First-principles data

When a (201)-oriented Nb3TiTe3I5 surface in Cm is calculated with r2SCAN+rVV10 (remark: may be polar), the surface formation energy is 0.42 J m⁻². We ran r2SCAN on a (11-24)-oriented BeTiSi surface in P63/mmc and found that its surface formation energy is 2.09 J m⁻². When a (01-12)-oriented ZnP2N4 surface in R-3 is calculated with r2SCAN, the surface formation energy is 2.23 J m⁻². When a (211)-oriented zinc-blende copper(I) chloride surface is calculated with r2SCAN+rVV10, the surface formation energy is 0.25 J m⁻². We ran r2SCAN on a (10-17)-oriented ErNaO2 surface in R-3m and found that its surface formation energy is 0.96 J m⁻². When a (10-12)-oriented Ti3LiS4 surface in P-3m1 is calculated with r2SCAN, the surface formation energy is 0.78 J m⁻². When a (10-11)-oriented SnGe2O6 surface in P321 is calculated with r2SCAN, the surface formation energy is 1.56 J m⁻². We ran r2SCAN on a (10-12)-oriented Nb4SiC3 surface in P63/mmc and found that its surface formation energy is 2.17 J m⁻². When a (11-22)-oriented BeHfGe surface in P-6m2 is calculated with PBEsol, the surface formation energy is 2.03 J m⁻². We ran r2SCAN on a (01-18)-oriented Hf2YCaN4 surface in R-3m and found that its surface formation energy is 1.28 J m⁻². We ran r2SCAN+rVV10 on the (1-11) surface of Cs3RbTe3S3 in P1 and found that its surface formation energy is 0.25 J m⁻². We ran r2SCAN on the (211) surface of LiErHg2 in Fm-3m (remark: perhaps lowered by a distortion) and found that its surface formation energy is 0.99 J m⁻². When the (301) surface of Ni4O5 in I4/m is calculated with r2SCAN, the surface formation energy is 1.04 J m⁻². When a (001)-oriented cadmium germanium phosphide chalcopyrite surface is calculated with r2SCAN, the surface formation energy is 0.83 J m⁻². We ran r2SCAN on a (100)-oriented AlGe2AsO8 surface in Immm and found that its surface formation energy is 1.12 J m⁻². We ran LDA on a (110)-oriented pyrite iron diselenide surface (ISPIN = 1) and found that its surface formation energy is 1.51 J m⁻².